Computed values

1. B1 indium monophosphide, indium-site aluminum, 1 in 16: HSE06 substitution energy -0.5 eV
2. ScTi3Fe8 [R3m], Cu substituting for Fe (site 1 of 4), 1 in 24: r²SCAN (remark: doubtful) substitution energy 0.7 eV
3. B2 cobalt monoaluminide, aluminum-site gold, 1 in 16: PET-OMat-S (machine-learned potential) substitution energy 2.3 eV
4. SrCaGaSi [Amm2], Sc substituting for Ca, 1 in 7: HSE06 substitution energy 0.1 eV